Task: estimate the DFT (r2SCAN) result for Sn₂Mg₂SrBa [P3̄m1].
Answer: cell volume per atom 32 Å³/atom